Simulation summary

| Compound | Space group | System | Method | Remark | Result |
|---|---|---|---|---|---|
| HfSiO4 | I41/amd | P on Si's site next to a vacancy of O, charge 0, spin 1/2, about Cs symmetry, nucleus: Hf with 7 O at 2.11 to 2.28 Å, 3.58 Å from the atom with the most spin | PBEsol on HSE06 geometries | hardly checked against measurements for such a metal; this charge is never the stable one; the orbital term is left out, and may be large; the isotropic part lacks core polarization | A_iso(¹⁷⁷Hf) 86.0 MHz; axial part (A∥ − A_iso)/2 of the ¹⁷⁷Hf hyperfine tensor 7.84 MHz |
| m-HfO2 | - | Sr–F complex (Sr_Hf–F_O), charge 0, spin 1/2, on the O site with 3 Hf at a mean 2.08 Å, about C1 symmetry, nucleus: O with 2 Hf at 2.03 to 2.10 Å, 1 O at 2.09 Å and 1 Sr at 2.37 Å, with the most spin | HSE06 hybrid DFT | this charge is never the stable one | p contribution to the site's PAW-sphere spin magnetisation 0.481 electrons |
| C1 Hf1 | Fm-3m, no. 225 | Al diffusing interstitially | RPBE on r2SCAN geometries | not checked against measurements | barrier to long-range 3D migration 2.08 eV; transition-state solution energy of Al, highest saddle, vs. elemental bulk Al 8.26 eV |
| monoclinic ZrO2 | P2_1/c, no. 14 | vacancy–Si complex (v_O–Si_Zr), charge -1, spin 1/2, on the O site with 3 Zr at a mean 2.09 Å, about C1 symmetry, nucleus: Zr with 7 O at 2.04 to 2.29 Å, 3.41 Å from the atom with the most spin | DD-PBE0 on HSE06 geometries | the isotropic part is numerically unsure by about 3 MHz; the isotropic part lacks core polarization | ⁹¹Zr isotropic hyperfine coupling constant -9.11 MHz |
| MgAl2O4 spinel | Fd-3m | Ag on Mg's site, with the pure elements as reservoirs | HSE06 hybrid DFT | not checked against measurements | formation energy with the Fermi level at midgap 6.66 eV; thermodynamically stable charge state at E_F = E_VBM + E_g/2 -1 e; charge-state +2 formation energy (E_F at the VB maximum) 5.99 eV; charge-state +1 formation energy (E_F at the VB maximum) 6.40 eV; charge-state 0 formation energy (E_F at the VB maximum) 7.67 eV; charge-state -1 formation energy (E_F at the VB maximum) 10.25 eV |
| pristine (111) facet of Ir | - | ordered monolayer of the carboxylic acid C12H25NO2 (R-COOH → RCOO* + ½ H2, R = 11-aminoundecyl), 5.24 molecules per nm², 1 per cell | r2SCAN+rVV10 on rev-vdW-DF2 geometries | not checked against measurements | φ (uncoated substrate) 5.64 eV |
| the reaction MoCp(CO)2(NO)* → MoCp(CO)2* + NO* on Mo(110) precovered with 9.1 CO per nm² | - | 1.75 nm² cell | optB88-vdW//rev-vdW-DF2 | the same calculation in rev-vdW-DF2 missed its lab check on clean surfaces' barriers; an adsorbed state may be short-lived; the barrier may be too high, as the path starts above the reactants' lowest state; the saddle has no imaginary mode on a rigid slab; a lower path, on which other bonds change too, may exist | forward barrier E_a,fwd, referenced to the adsorbed reactant 1.82 eV |
| amorphous In-Ga-Zn oxide (In:Ga:Zn = 2:1:2) | - | O atom (neighbours Ga at 1.81 Å (which has 4 O), Ga at 1.83 Å (4 O), Zn at 1.93 Å (4 O); 2.66 Å from the defect) at interstitial H (charge -1; as H on metal; nearest metals In at 1.8 Å, In at 2.2 Å, Ga at 2.7 Å, Zn at 2.8 Å and Ga at 2.9 Å) | r2SCAN meta-GGA | such values missed their lab check; a learned potential made the glass; usually not the lowest form at this charge | ¹⁷O quadrupolar coupling constant C_Q 5.14 MHz; asymmetry parameter of the nuclear quadrupole interaction 0.08 |
| F-43m phase of BP with Ge-for-B substitution at 6.25% of the B positions (doping level 2.7×10²¹ cm⁻³) | - | periodic array of neutral dopants, at the undoped r2SCAN lattice, no spin-orbit coupling | r2SCAN meta-GGA | not checked against measurements; the Fermi level is uncertain | E_F − E_C 0.481 eV |
| OH/H-terminated Ge(100)-(2×1) (one of each per dimer, all OH on the same side of the dimer row) | - | surface Ge atom (bonded to H and 2 Ge, and to O of the adsorbate; 1.6 Å below the adsorbate-free surface's top heavy atom) beside reacted O3 (split into O (on Ge) and O2 (on Ge)), coverage 0.78 per nm² | r2SCAN+rVV10 | other products may be lower | length of the Ge–H bond 1.54 Å; shortest Ge–Ge bond length 2.43 Å; largest bonded Ge–Ge distance 2.45 Å; substrate–adsorbate bond distance d(Ge–O) 1.82 Å |
| TiAl | P4/mmm | free-standing 0.56 nm diameter [100] nanowire, indices of the four-atom cell, 6 atoms per repeat, as Al3Ti3, 300 K, current along the wire | PBEsol on rescaled r2SCAN geometries | not checked against measurements; functionals differ widely on its moments | ballistic conductance G_b 1.59 G₀; ballistic conductance normalised to cross-sectional area 0.516 ×10¹⁵ S/m²; specific ballistic conductance (G/A) divided by its bulk value 0.576; (σ/τ)/(σ/τ)_bulk at equal constant τ 0.328; percentage of ballistic conductance carried by majority-spin electrons 69 % |
| a shorted capacitor of polar (Pca21) Hf0.5Zr0.5O2 (111) between Pt(111) electrodes | - | 6 cation planes thick, ordered alloy, fcc Pt strained to fit the film, abrupt single-domain model, polarization counted from cubic fluorite, with 1 O added for each outermost cation at its top interface, polarized toward the top interface | TASK on r2SCAN+rVV10 geometries | the same calculation in HSE06 missed its lab check; an electrode reconstructed | electron injection barrier at the electrode from which the polarization points away 3.11 eV; n-type SBH (polarization into the interface) 3.96 eV; hole Schottky barrier height with polarization pointing away from the interface 2.25 eV; Schottky barrier for holes Φ_Bp (P toward the contact) 1.39 eV |
| gas-phase formation of Nb(OH)2Cl3 and HCl from Nb(OH)Cl4 and H2O by protonolysis | - | - | transition-state theory with Eckart tunneling on PW6B95-D3(BJ)//ωB97X-D3(BJ) | the same calculation in ωB97M-V missed its lab check on rates | log₁₀[k_∞(100 °C)/(cm³ molec⁻¹ s⁻¹)] -15.5; log₁₀[k_∞(200 °C)/(cm³ molec⁻¹ s⁻¹)] -15.1; log₁₀[k_∞(300 °C)/(cm³ molec⁻¹ s⁻¹)] -14.8; log₁₀[k_∞(400 °C)/(cm³ molec⁻¹ s⁻¹)] -14.6 |
| tetragonal (P42/nmc) Hf0.5Zr0.5O2 with Gd on 12.5% of the cation sites and compensating vacancies on 3.12% of the O sites | - | clamped to the polar phase's (001) plane at -2% biaxial strain, in its own lowest orientation, one quasi-random Hf14Zr14Gd4O62 cell | r2SCAN meta-GGA | the same calculation in r2SCAN+rVV10 missed its lab check; the tetragonal cell is distorted, and is tetragonal only on average; nearer to cubic than to tetragonal | energy relative to the polar o-phase (Pca2_1) film -27.9 meV per formula unit |
| amorphous InGaZnO_x (In/Ga/Zn molar ratio 2/1/3) | - | Zn atom (bonded to 4 O at 1.92 to 2.06 Å), defect-free, quenched sample 7 | r2SCAN meta-GGA | such values missed their lab check; a learned potential made the glass | ⁶⁷Zn quadrupole coupling constant (C_Q) 24.2 MHz; asymmetry parameter of the nuclear quadrupole interaction 0.45 |
| pristine Rh(111) slab | - | band of the symmetric Rh-O stretch of O bonded to C and three Rh (mixed with the motion of the slab's own bonds; skeletal bend at Rh bonded to O and 9 Rh; one mode per cell) at the reacting site before the step OMe* → O* + CH3* (earlier: OMe is adsorbed alone), 1.0 nm² cell | DFT (PBEsol) | such values missed their lab check in r2SCAN+rVV10 | wave number (harmonic) 323 cm-1 |
| Hf1 Si2 | Cmcm, no. 63 | isolated [001] wire in vacuum, 0.92 nm in diameter,, 15 atoms per repeat, as Hf5Si10 | PBEsol on rescaled r2SCAN geometries | partly reconstructed from the ideal cut | electronic density of states at the Fermi energy, N(E_F) 0.626 states/(eV atom) |
| antipolar orthorhombic (Pbca) ZrO2 with Y on 3.12% of the cation sites and H on 1.56% of the anion sites | - | stress-free, one quasi-random Zr31YO63H cell | r2SCAN+rVV10 | not checked against measurements | shortest edge length of the pseudo-cubic unit cell 5.039 Å; length of the middle pseudocubic axis 5.094 Å; longest pseudocubic lattice constant 5.263 Å |
| 4H-SiC | P6_3mc, no. 186 | Si–N complex (Si_C–N_C), 4H polytype, charge -1, on the C site with 4 Si at 1.89 Å and the C site with 4 Si at 1.88 to 1.90 Å, atom: Si with 4 Si at 2.16 to 2.21 Å, part of the defect | r2SCAN ΔSCF | such values missed their lab check; the frozen core may make Si's shifts 10 to 20% too large | Si 2p BE shift referenced to the mean over Si sites in the pristine host -3.44 eV; initial-state component of the Si 2p XPS chemical shift, referenced to the mean of all silicon sites in the defect-free crystal -3.09 eV; final-state contribution to the Si 2p core-level shift relative to the average over Si sites in the perfect crystal -0.35 eV |
| Al(CH3CH(CH2)CH3)2(hfac) adsorbed on Al/Cu-terminated θ-CuAl2(101) | - | hfac: hexafluoroacetylacetonate | RPBE//rev-vdW-DF2 | the same calculation in rev-vdW-DF2 missed its lab check; the surface itself rearranges | ΔE_ads (negative for stable adsorption) 0.45 eV; formation energy relative to Al(s), CH4(g), H2O(g), HF(g) and H2(g) 16.68 eV |
| ScAl | Pm-3m | Cu on Sc's site, rich limits set by the pure elements or spontaneous vacancies, ignoring other compounds | PBEsol on r2SCAN geometries | not checked against measurements; may not be converged with the cell's size | dissolution energy of Cu from bulk Cu (Sc-rich) 0.84 eV; dissolution energy of Cu from bulk Cu (Al-rich) -0.09 eV |
| GeO2 (bulk) | P42/mnm | etch reaction GeO2(s) + 4 HCOOH(g) → Ge(HCOO)4(g) + 2 H2O(g) | ωB97M-V//r2SCAN+rVV10 | only r2SCAN+rVV10 has a lab check's verdict | overall reaction energy per atom removed 1.09 eV |
| Pb adatom on free-standing graphene with a divacancy having 4 edge C atoms substituted by O | - | - | rev-vdW-DF2 on r2SCAN+rVV10 geometries | the same calculation in r2SCAN+rVV10 missed its lab check; the highest hop lies on one face, not in the crossing | saddle-point energy for permeation relative to the free atom 0.98 eV; energy relative to an adatom on the pristine sheet at the transition state for passing through 1.45 eV |
| ferroelectric SrBi2Ta2O9 | - | Zn at the Bi position | r2SCAN meta-GGA | - | nearest-neighbor Zn-O distance (charge state +3) 1.92 Å; off-center distance of the Zn dopant, charge state +3 1.42 Å; nearest-neighbor Zn-O distance (charge state +2) 1.93 Å; off-center distance of the Zn dopant, charge state +2 0.60 Å; nearest-neighbor Zn-O distance (charge state -1) 1.94 Å; off-center distance of the Zn dopant, charge state -1 0.96 Å |